First-principles data

Crystal & Space group & Functional & Result \\
\hline
Ba2PuTiO6 & Fm-3m & r2SCAN & nearest neighbours (Ti–O) 1.98 Å; nearest neighbours (Pu–O) 2.20 Å; nearest neighbours (Ba–O) 2.96 Å \\
Mg3Ge6P8 & P4_332 & r2SCAN & nearest neighbours (Ge–P) 2.30 Å; nearest neighbours (Mg–P) 2.53 Å \\
CaV2O6 (calcium metavanadate) & C222 & r2SCAN & nearest neighbours (V–O) 1.63 Å; nearest neighbours (Ca–O) 2.37 Å \\
Sr2(Cl2)(SeO4)2 & C2/m & r2SCAN & nearest neighbours (Se–O) 1.62 Å; nearest neighbours (Cl–Cl) 1.99 Å; nearest neighbours (Sr–O) 2.40 Å \\
Rb3Cd2NiF9 & P-3m1 & r2SCAN+U & nearest neighbours (Ni–F) 2.02 Å; nearest neighbours (Cd–F) 2.20 Å; nearest neighbours (Rb–F) 3.03 Å \\
Na2AmO3 & C2/c & r2SCAN & nearest neighbours (Am–O) 2.18 Å; nearest neighbours (Na–O) 2.37 Å \\
Y2Ir2ZnAl & Ibam & r2SCAN & nearest neighbours (Ir–Al) 2.53 Å; nearest neighbours (Ir–Zn) 2.64 Å; nearest neighbours (Y–Ir) 2.95 Å \\
CaLa5Zn4 & P4/mmm & r2SCAN & nearest neighbours (La–Zn) 3.18 Å; nearest neighbours (Ca–Ca) 3.79 Å \\